Computed values

r2SCAN+rVV10 on rescaled r2SCAN geometries gives P trapped at a vacancy of Ta in Ta2N (P-31m) (P next to 5 Ta and 1 N, host N displaced off the lattice sites) (remark: not checked against measurements; the lowest interstitial has a host atom off its site, which may take a high barrier to reach; in the undisturbed crystal it would dissolve less, bind to vacancies more strongly and perhaps move faster) an interstitial P–vacancy binding energy without zero-point correction (positive = attractive) of 2.47 eV and a P–vacancy binding energy (relative to interstitial P, positive for attraction, with r2SCAN ZPE correction) of 2.49 eV.